We ran DFT (r2SCAN) on interstitial Sc in amorphous Si2N2O (charge +3, mean over cells' lowest sites) (remark: a learned potential made the glass; the guest binds to a flaw of the glass in some cells) and found that its Bader partial charge of scandium is 2.11 e and its net magnetic moment (spin) is 0.0 Bohr magnetons.
We ran TASK on r²SCAN geometries on Zn2SnO4 (P4122) with substitutional Si_Zn on 3.12% of Zn sites, 7.7×10²⁰ /cm³ (periodic array of neutral dopants, site beside 4 O, at the undoped r2SCAN lattice, site symmetry 2, no spin-orbit coupling) (remark: the same calculation in HSE06 missed its lab check; another form is close in energy, and other methods may prefer it) and found that its band-filling shift of the absorption edge for as many electrons in the rigid bands of the dopant-free host is 1.284 eV, its optical effective mass of the undoped host in the rigid-band approximation at the same electron concentration is 0.487 m0 and its unscreened intraband plasma energy ħω_p of the dopant-free host with the Fermi level rigidly shifted to the same electron density is 2.09 eV.
We ran hybrid DFT (HSE06) on the Zn(Ga)–Mg(Ga) pair in wurtzite GaN (charge -1, spin 1/2, about C1 symmetry, nucleus: Ga with 4 N at 1.92 to 1.95 Å, 1.92 Å from the atom with the most spin, mean of 2 alike) (remark: the isotropic part lacks core polarization) and found that its A_iso(⁶⁹Ga) is -90.4 MHz and its axial hyperfine coupling constant b of ⁶⁹Ga (with A∥ = a + 2b) is -1.69 MHz.
We ran hybrid DFT (HSE06) on the point defect Rh(Pb) in galena (PbS) (Fm-3m, No. 225) (remark: spin-orbit coupling matters here, and is left out; less sure for a partly filled d or f shell; this method missed its lab check) and found that its (0/+) level relative to the valence band maximum is 0.48 eV and its donor ionization energy (0/+) is 0.32 eV.
When the recoil ejection of SiI from the surface of (2×1)-reconstructed Si(100) surface with one H per dimer atom, of which 3.4 per nm² are then replaced with I (kick along the outward normal to the group SiI as a whole, which has 3 Si-Si bonds to the surface and whose Si lies 2.27 Å below the highest atom, 1.18 nm² cell at 0 K, one trajectory after a recoil of 31.27 eV, the departing fragment being the kicked atoms with any ligands that hung on them, less any that have broken away) is calculated with r²SCAN molecular dynamics, the M_frag (atomic spheres) at 8.52 fs is 0.00 Bohr magnetons, the M_frag (atomic spheres) at 17.23 fs is 0.00 Bohr magnetons, the M_frag (atomic spheres) at 26.04 fs is 0.00 Bohr magnetons, the M_frag (atomic spheres) at 34.98 fs is 0.38 Bohr magnetons, the M_frag (atomic spheres) at 44.04 fs is 0.08 Bohr magnetons and the M_frag (atomic spheres) at 53.25 fs is 0.00 Bohr magnetons.
When the reaction SiH2I2* → SiHI2* + H* on Ru/Si-terminated CsCl-type RuSi(110) precovered with 7.2 Cl per nm² (0.97 nm² cell) is calculated with harmonic transition-state theory on r²SCAN+rVV10//rev-vdW-DF2 (remark: the same calculation in rev-vdW-DF2 missed its lab check on clean surfaces' barriers; the surface itself rearranges; the layer rearranges into a higher form than its reference, and a lower one may exist; any barrier to entering the layer is left out), the common logarithm of the reaction probability per surface collision from the gas phase at 300 °C, layer blocking not included is -6.1.
When an ordered monolayer of the carboxylic acid C12H22O2 (R-COOH → RCOO* + H*, R = undec-10-enyl, H* on a surface anion) on rutile TiO2, clean (110) surface (3.49 molecules per nm², 2 per cell) is calculated with rev-vdW-DF2 (remark: this kind of calculation missed its lab check; sensitive to the slab's thickness; such changes were mostly too negative; protons moved, so the layer isn't quite the equation's product), the work function shift ΔΦ on coating (vacuum-level step, excluding band bending) is -1.42 eV.
When Rh on Al's site in InAl3P4 (P-43m) (an ordered alloy) is calculated with hybrid DFT (HSE06) (remark: less sure for a partly filled d or f shell; the host's gap may be too narrow), the (0/+) level relative to the valence band maximum is 0.65 eV, the donor ionization energy (0/+) is 1.75 eV, the acceptor ionization energy (-/0) is 1.49 eV, the (-/0) level's depth below the conduction band minimum is 0.92 eV, the (2-/-) level relative to the valence band maximum is 2.00 eV and the (2-/-) level's depth below the conduction band minimum is 0.40 eV.